First-principles data

Task: estimate the HSE06 result for PdAuCuSn2 in P3m1.
Answer: B0 101 GPa

Q: What does PBEsol give for Ti2MoRu in Fm-3m, cubic?
A: The B0 is 210 GPa.

Task: estimate the PBEsol result for Hf3TaC4 in I4/mmm.
Answer: B0 274 GPa

Q: What does PET-OMat-S (machine-learned potential) give for MgScInGa in Pmmm, orthorhombic?
A: The B0 is 61 GPa.

Task: estimate the SevenNet-0 (machine-learned potential) result for La3As2Se in Immm, orthorhombic.
Answer: B0 66 GPa

Task: estimate the PBEsol result for ordered Cd0.25Zn0.75Se0.75Te0.25 in Cm, monoclinic.
Answer: B0 55 GPa

Task: estimate the MACE-MPA-0 (machine-learned potential) result for Cu3AsS4 in I-42m.
Answer: B0 62 GPa

Q: What does MACE-MPA-0 (machine-learned potential) give for ordered SrCaMgSb0.5As0.5P in Cm, monoclinic?
A: The B0 is 44 GPa.

Q: What does PET-MAD-S 1.6 (machine-learned potential) give for K2Li4LaAcAs4 in C2/m, monoclinic?
A: The B0 is 32 GPa.

Q: What does HSE06 give for HfPdAgCd in F-43m, cubic?
A: The B0 is 129 GPa.

Task: estimate the PBEsol result for ordered Hf0.25Zr0.75GaSb in I4mm, tetragonal.
Answer: B0 97 GPa

Task: estimate the vdW-DF2 result for Al2NP in R3m, rhombohedral.
Answer: B0 101 GPa

Task: estimate the PBEsol result for Hf2TaInC in P4/mmm, tetragonal.
Answer: B0 169 GPa

Task: estimate the PBEsol result for Ti2V3Cr in R-3m.
Answer: B0 173 GPa

Task: estimate the PBEsol result for Y3Cu2Al in P4/mmm.
Answer: B0 74 GPa

Q: What does PET-OMAD-S (machine-learned potential) give for SnSi5 in Imm2?
A: The B0 is 76 GPa.